Computed values

PBEsol+D3(BJ) run on ZnHg3Cd4Te8 (space group C2) (remark: doubtful: it includes the strain energy of another functional's geometry) finished: mixing energy relative to ZnCdTe2 and HgCdTe2 in the I-42d structure = 2.336 meV per atom